| crystal | space group | method | shear modulus [GPa] | Young's modulus [GPa] |
|---|---|---|---|---|
| Cu3ScS3 | R-3 | DFT (r2SCAN) | 43 | 111 |
| Y2Ir5B4 | Fmmm | DFT (r2SCAN) | 121 | 309 |
| YWB2 | Pnma | DFT (PBE) | 124.1 | 305 |
| NiCu6Zn | P4/mmm | DFT (r2SCAN) | 62 | 165 |